At the r²SCAN level, a film, in (111) orientation, of Y₂FeGa₆ (about 15 Å thick (on the ordered crystal's own axes), with In for the outermost Ga) shows a magnetic moment of 0.26 μB per atom.